1. monoclinic Na$_3$HF$_2$ (space group C2/m), -1.6% [100] uniaxial strain: HSE06@PBE calculated band gap 5.36 eV